formula & case & method & remark & specific surface energy [J m⁻²] \\
\hline
alpha-CuInSe₂ & (110) face, 6.1 Å thick & LDA & doubtful: it includes the strain energy of another functional's geometry & 0.57 \\